First-principles data

Crystal  Space group  Case  Theory  Remark  Result
hydroxylated monoclinic HfO2(-111), with 2.3 terminal OH and 2.3 bridging OH per nm²  -  reaction O-H* + SiH2(NEt2)2 → O-SiH2(NEt2)* + HNEt2 (first ligand exchange), 1.31 nm² cell  RPBE//r2SCAN+rVV10  not checked against measurements; the reference surface relaxed to a lower form  adsorption energy before reaction (negative if bound) 0.70 eV; reaction energy (from the separated reactants to the separated products) 0.42 eV; reaction energy (from the separated reactants to the separated products, at the best site found) -0.32 eV
CO$_2$(ads) on a-SiO$_2$, Si-CH$_3$ site density 4.1 /nm²  -  molecular adsorption, coverage 0.69 nm⁻²  r2SCAN+rVV10  one small patch, and a learned potential made the glass; at best metastable, as a reacted form is lower in r2SCAN+rVV10  deformation energy of the surface 0.01 eV; deformation energy of the adsorbate 0.00 eV; interaction energy of the deformed adsorbate and surface -0.34 eV; nonlocal dispersion term of the adsorption energy -0.18 eV; zero-point energy change on adsorption 0.02 eV; highest harmonic wavenumber of the adsorbate 2404 cm-1
4H-SiC (P63mc) with a substitutional N concentration of 1.3×10²¹/cm³ (2.78% of C lattice sites)  -  r2SCAN cell dimensions of the dopant-free crystal, periodic neutral dopants, h site 4-fold coordinated by Si, local point group 3m, spin-orbit effects excluded  TASK on r2SCAN geometries  the same calculation in HSE06 missed its lab check; another form is close in energy, and other methods may prefer it  theoretical change in the band gap on doping (between the host-like band edges) -0.002 eV
NH$_2$/H-terminated AlN(10$\bar{1}$0) (one NH$_2$ on each surface Al, one H on each surface N)  -  band of the N-H stretch of hydrogen-bonded NH bonded to three Al (one mode per cell) at the reacting site after the step N-H* + SiMe3(NMe2) → N-SiMe3* + HNMe2, 0.9 nm² per periodic cell  DFT (PBEsol)  not checked against measurements; the product may have lower forms; rough, from few k-points  infrared intensity (per cell, summed over both in-plane directions) 450 km/mol
hydrogenated amorphous silicon carbonitride (SiCN:H) with 39% H (modelled as Si36N22C28H54)  -  reaction Si-CH3 + HBr → Si-Br + CH4 of one molecule with one Si-CH3 bond, at one 1.88 Å bond picked for a low transition state, with the attacked Si bonded to 1 N and 3 C, and the leaving C to 3 H and 1 Si at angles of 106°, 112° and 116° to the bond  PBE0-D3(BJ) on r2SCAN+rVV10 geometries  the same calculation in r2SCAN+rVV10 missed its lab check on reaction energies; the glass is a bond-switching model  reaction energy (from the free gas and the empty glass, with the by-product removed to the gas, negative if favourable) -1.16 eV
dissociative attachment reaction e⁻ + [GaBr$_3$]2(g) → GaBr$_3$⁻(g) + GaBr$_3$(g)  -  -  ωB97M-V//ωB97X-D3(BJ)  not checked against measurements  thermochemical threshold energy at 0 K -1.13 eV
Ir/Ir(111), single adatom at an A-type step with alternating Ir and Si edge atoms  -  -  DFT (PBEsol)  the same calculation in r2SCAN+rVV10 missed its lab check on metal adatoms; the added element's arrangement is assumed  adsorption energy at the step's foot, from the free atom (negative if bound) -7.822 eV
gaseous SiOCl(OH)  -  name: chloro(hydroxo)oxosilicon  ωB97X-D3(BJ)  -  zero-point energy 0.555 eV; lowest harmonic wavenumber 256 cm-1; highest harmonic wavenumber 3876 cm-1
cyclo[CH(SiCl$_3$)CHCHCHCH]_ads → Cp_ads + SiCl$_3$_ads on the Si-terminated (011) facet of RhSi (MnP prototype, cell axes b < a < c)  -  -  rev-vdW-DF2  not checked against measurements  reaction energy (each species adsorbed separately) -0.32 eV
amorphous In-Ga-Zn oxide (In:Ga:Zn = 2:3:1)  -  O vacancy holding two H (charge +1; as H2; the missing O was bonded to 1 In, 2 Ga and 1 Zn; nearest metals Ga at 2.1 Å, Ga at 2.3 Å, In at 2.4 Å, Zn at 2.8 Å and Ga at 3.4 Å)  DFT (r2SCAN)  not checked against measurements; a learned potential made the glass; this form is never the stable one in HSE06  standard deviation of the whole ESR pattern from In, Ga and H hyperfine splittings 110.2 mT; standard deviation of the whole ESR pattern from In, Ga and H hyperfine splittings (without the nucleus that adds most) 52.8 mT; participation ratio of the spin (as a share of a cell of about 170 atoms) 0.034
RuH$_2$ + O⁺ + 2e⁻ channel in the electron ionization of gas-phase Ru(O)H$_2$  -  -  CCSD(T)//ωB97X-D3(BJ)  not checked against measurements; some of this molecule's thresholds have a large triples correction  thermochemical threshold energy at 0 K 18.64 eV
gaseous Nb(CH3O)5  -  -  ωB97X-D3(BJ)  -  dipole moment 1.19 D
cobalt disilicide  Fm$\bar{3}$m  point defect $\mathrm{V_{Si}}$  LAK + defect scattering theory  not checked against measurements  residual resistivity in the dilute limit 19.6 μΩ cm per at.%
interstitial O$_2$ in a-InGaZnO with In:Ga:Zn = 2:1:3  -  vs. gas-phase O$_2$, Fermi level set to the CB edge  DFT (r2SCAN)  a learned potential made the glass; not checked against measurements, and a related check on crystals missed; without dispersion  standard deviation over sites beside voids of the formation energy (charge 0) 0.53 eV; standard deviation over sites beside voids of the formation energy (charge -1) 0.38 eV; standard deviation over sites beside voids of the formation energy (charge -2) 0.31 eV
β-gallium oxide  -  point defect $\mathrm{W_{Ga}}$, charge +2, spin 1/2, on the Ga site with 6 O at a mean 2.00 Å, about Cs symmetry, nucleus: O with 2 Ga at 1.89 to 2.04 Å and 1 W at 1.93 Å, 1.93 Å from the atom with the most spin, mean of 2 alike  DD-PBE0 on HSE06 geometries  the sign means little, as η is near 1  quadrupole coupling eQVzz/h of ¹⁷O 2.43 MHz
Sn + Pb system (two neutral atoms in free space)  -  sign convention: + for a positive Pb end, state: lowest found  scalar-relativistic r2SCAN  -  dipole moment (1.5 Å apart) 0.24 D; dipole moment (1.6 Å apart) 0.24 D; dipole moment (1.8 Å apart) 0.22 D; dipole moment (2 Å apart) 0.21 D; dipole moment (2.2 Å apart) 0.27 D; dipole moment (2.4 Å apart) 0.36 D
4H-silicon carbide  P6$_3$mc  point defect $\mathrm{Co_{Si}}$, 4H structure, h site of the Si sublattice, defect charge +1, 1 × 10^20 defects per cm³, scattering by free carriers omitted, mean over directions  HSE06 (partly with r2SCAN force constants) + T-matrix and Boltzmann transport  the same calculation in r2SCAN missed its lab check on dopants that give free carriers; the defect's scattering is probably a little low; from a small supercell, whose images affect the defect strongly  lattice thermal conductivity at 200 K 452 W/(m K); lattice thermal conductivity at 400 K 178 W/(m K); lattice thermal conductivity at 600 K 117 W/(m K)
Si$_{0.5}$Ge$_{0.5}$(100)-2×1 surface with one hydrogen atom bonded to each end of every dimer  -  reaction Si-H* + BuSH → Si-SBu* + H2 (BuSH = butanethiol), in-plane cell area 1.22 nm²  ωB97M-V//r2SCAN+rVV10  r2SCAN+rVV10 missed its lab check on barriers; one random arrangement of the alloy  activation barrier (from the adsorbed state) 1.98 eV; transition-state energy (relative to the separated reactants) 1.49 eV
SiCl$_4$ on clean Si(100)-p(2×2) with buckled dimers  -  molecular adsorption, coverage 0.85 nm⁻²  RPA@PBEsol//r2SCAN+rVV10  not checked against measurements; at best metastable, as a reacted form is lower in r2SCAN+rVV10  adsorption energy (negative if bound) -0.33 eV
breakdown of SiH(CH$_3$)$_3$ already adsorbed on nickel (111) into SiH(CH$_3$)$_2$* and CH$_3$*  -  -  RPBE//rev-vdW-DF2  not checked against measurements  reaction energy (each species adsorbed separately) -0.37 eV
amorphous InGaZnO$_4$ generated with a cooling rate of 270 K/ps  -  Zn atom (neighbours O at 1.92, 1.92, 1.95 and 2.11 Å; H at 1.70 Å; nearest metal Ga at 2.74 Å; 1.7 Å from the defect) at interstitial H (charge 0; as H on metal; nearest metals Zn at 1.7 Å, Ga at 2.4 Å, Zn at 2.5 Å, Ga at 2.8 Å and In at 3.0 Å)  DFT (r2SCAN)  a learned potential made the glass; the structure isn't a minimum in HSE06; the isotropic part lacks core polarization; this form is never the stable one in HSE06  isotropic ⁶⁷Zn hyperfine coupling -49.6 MHz; principal ⁶⁷Zn hyperfine value (smallest in size) -34.2 MHz; principal ⁶⁷Zn hyperfine value (middle in size) -45.8 MHz; principal ⁶⁷Zn hyperfine value (largest in size) -68.6 MHz
third transition state in the aqueous cleavage of the Si-O bond of Si(OH)3-OZr(OH)3 (a cluster model of a silicate of Zr) by water (helped by H3PO4)  -  3 further explicit waters, etchant at 1 mol/L, associative path; at this point: Si-O breaks  B3LYP-D4/C-PCM  -  Si-O distance (bond to the leaving group) 2.224 Å; magnitude of the imaginary frequency 177 cm-1
Σ5 (210)[001] symmetric tilt grain boundary in fcc Cu  -  stretched perpendicular to the GB plane at 0 K, in-plane lattice parameters fixed, bicrystal of 30 sites, 3.6 Å minimum width, GBs 12 Å apart, energy cutoff of 520 eV, strain measured from the undoped bicrystal length, tension taken as positive  DFT (PBEsol)  not fully relaxed  normal stress (at 21.75% strain) 13.9 GPa; normal stress (at 22.5% strain) 15.0 GPa; normal stress (at 24% strain) 14.7 GPa
gaseous VMe⁻  -  quartet, anion of: methylvanadium  ωB97X-D3(BJ)  -  zero-point energy 0.889 eV; lowest harmonic wavenumber 429 cm-1; highest harmonic wavenumber 3019 cm-1